DFT results

At the DFT (PBEsol) level, ZrAu3NaTe4 (space group Ima2) (remark: doubtful) shows a ΔE vs. P-43m order of 67.84 meV atom⁻¹.

According to SCAN, ScB3N4 (space group Amm2) (Imm2 ordering) (remark: doubtful: a label or description may not fit the structure that was computed) has a ΔE vs. P-43m order of -235.6 meV atom⁻¹.